Computed values

| Crystal | Space group | Case | Theory | Remark | Substitution energy [eV] |
|---|---|---|---|---|---|
| Ca4IrO6 | R-3c | Ir-site Sb, 1 out of 4 | PBEsol | - | -2.06 |
| NbCo2Cu | Fm-3m | Cu-site Au, 1 out of 8 | HSE06 | - | 0.57 |
| TaCo2P2 | P-3m1 | P-site Cl, 1 out of 12 | HSE06 | - | 3.83 |
| A15 Nb3In | - | Nb-site Cu, 1 out of 24 | MACE-MPA-0 (machine-learned potential) | - | 0.73 |
| Zn6SSe5 | Pmm2 | Se-site Te (site 2 of 3), 1 out of 10 | r2SCAN | - | 0.75 |
| Sr2NbN3 | C2/c | Si substituting for N (site 3 of 4), 1 in 12 | r2SCAN | - | 3.66 |
| La2TiIr4Ge3 | C222 | Ir-site Co (site 1 of 3), 1 out of 12 | PBEsol | - | 0.60 |
| Zr3TiVGe3 | P-31m | Ge-site As, 1 out of 12 | r2SCAN | - | -0.59 |
| Hf2GaN | R-3m | Hf-site Ta, 1 out of 14 | HSE06 | doubtful: it includes the strain energy of another functional's geometry | 1.08 |
| ScCoCuSn | F-43m | Fe substituting for Cu, 1 in 8 | r2SCAN | - | 0.37 |
| Ta2Co | I4/mcm | Co-site Al, 1 out of 8 | AM05 | doubtful: it includes the strain energy of another functional's geometry | 0.88 |
| HfZrC | P3m1 | O substituting for C, 1 in 9 | r2SCAN | - | -3.39 |
| Zr3GeO8 | I-42m | Fe substituting for Ge, 1 in 4 | r2SCAN | - | 2.31 |
| triclinic BiNbO4 | - | Bi-site Sb (6-fold site), 1 out of 4 | SevenNet-l3i5 (machine-learned potential) | - | 0.09 |
| Zr3AlC2 MAX phase | P63/mmc | Zr-site Bi (6-fold site), 1 out of 18 | r2SCAN-L | doubtful: it includes the strain energy of another functional's geometry | 7.14 |
| black phosphorus (P) | - | Bi at a substitutional site, 1 out of 24 | SCAN+rVV10 | doubtful: it includes the strain energy of another functional's geometry | 0.84 |